At the LDA level, Pt6Al7InSi (P1) (remark: doubtful: it includes the strain energy of another functional's geometry) shows a ΔH$_{mix}$ relative to Pt$_6$In$_8$Si (R$\bar{3}$) and Pt$_6$Al$_8$Si (R$\bar{3}$) of 15.65 meV per atom.